Calculated properties

DFT (r2SCAN) run on Bi3 F5 O2 (Pnma) finished: closest Bi–O contact distance = 2.21 angstrom, closest Bi–F contact distance = 2.31 angstrom
DFT (r2SCAN) run on Ni1 Ru2 (C2/c) finished: magnetization M = 0.07 μ_B/atom
r2SCAN+rVV10 run on RbCoTiTe3 (P21/m) finished: mean atoms-in-molecules (AIM) charge on Rb = 0.78 e, mean atoms-in-molecules (AIM) charge on Co = 0.29 e, mean atoms-in-molecules (AIM) charge on Ti = 1.51 e, mean atoms-in-molecules (AIM) charge on Te = -0.86 e
hybrid DFT (HSE06) run on Cu2 La1 O5 Sr1 (P4/mmm) finished: computed lowest direct bandgap = 1.70 eV
DFT (r2SCAN) run on Al1 Fe2 Mg1 Rh4 (P4/mmm) finished: local magnetic moment on Mg = -0.04 μ_B, local magnetic moment on Rh = 0.65 μ_B, local magnetic moment on Al = -0.04 μ_B
DFT (r2SCAN) run on Al1 Au6 Ga1 (I4/mmm) finished: average imaginary part of the interband relative permittivity (800–2500 nm) = 30
r2SCAN+rVV10 run on C12H8Br2CoN4 (Pnnm) finished: hole effective mass along [100] = 2.0 mₑ, hole effective mass along c = 3.4 mₑ
hybrid DFT (HSE06) run on Br5 I1 In6 (C2/m) finished: computed energy band gap = 1.14 eV
DFT (r2SCAN) run on V4Cr2Ga3N3 (C2/c) finished: ΔHf = -0.73 eV atom⁻¹
r2SCAN+rVV10 run on Co1 Cr3 Te8 (C2/m) finished: mean atoms-in-molecules (AIM) charge on Co = 0.20 e, mean atoms-in-molecules (AIM) charge on Cr = 0.91 e, mean atoms-in-molecules (AIM) charge on Te = -0.37 e
r2SCAN + spin-orbit coupling run on Ga5 Mn1 Sc1 (P4/mmm) finished: magnetocrystalline anisotropy coefficient = 0.14 MJ/m³, E_MAE = 0.10 meV per magnetic atom
DFT (r2SCAN) run on Ga1 Pt1 Zr1 (P-62m) finished: closest Pt–Ga contact distance = 2.60 angstrom, closest Zr–Pt contact distance = 2.83 angstrom
DFT (r2SCAN) run on stillwellite-type NdSiBO5 (P3_1) finished: energy spacing of the two uppermost valence bands = 0.42 eV
r2SCAN+U run on Cl4 Cu7 Na2 O14 Se4 (P-1) finished: mean atoms-in-molecules (AIM) charge on Na = 0.89 e, mean atoms-in-molecules (AIM) charge on Cu = 1.20 e, mean atoms-in-molecules (AIM) charge on Se = 2.09 e, mean atoms-in-molecules (AIM) charge on Cl = -0.65 e, mean atoms-in-molecules (AIM) charge on O = -1.14 e
DFT (r2SCAN) run on Au8ZnAl2 (C2/m) finished: ΔHf = -0.19 eV atom⁻¹
r2SCAN+rVV10 run on Cl8 Ga2 In1 Na1 (P-3) finished: energy above the hull (EAH) = 5 meV/atom, energy of cohesion = 3.19 eV atom⁻¹, mass density = 2.94 g/cm3